| Formula | Case | Functional | Remark | Shortest distance from the molecule's O to the surface's Ti [Å] | Height of the precursor's Ru above the undisturbed layer's top heavy atom [Å] | Net Bader charge of the adsorbed molecule [e] |
|---|---|---|---|---|---|---|
| clean (100) surface of TiN | RuO4 adsorbed on a full inhibitor layer of 1-octanethiol (bound by OctSH → C8H17S* + ½ H2; 5.6 per nm²), less one molecule per cell,, A = 1.78 nm² per cell | r2SCAN+rVV10 | the reference layer relaxed to a lower form | 1.76 | -8.5 | -2.07 |